According to a mean-field microkinetic model on optB88-vdW//rev-vdW-DF2 (worse than guessing on published processes), CoSi2 growth by thermal ALD from cobalt acetylacetonate, Co(acac)3, and then Si2H6 on silicon-terminated CoSi2(111) (doses: 10 Pa for 2 s then 100 Pa for 10 s, with 5 s purges, acac: acetylacetonate) (remark: this model missed its lab check; growth from the precursor alone may be false; the model has no sink for the precursor's carbon, so any that stays limits growth; no growth of CoSi2, with solid C favoured; that may be false, as this functional puts deposition too far uphill) has a net per-cycle Co growth at 200 °C of 0.00 atoms/nm² and a net per-cycle Si growth at 200 °C of 0.00 atoms/nm².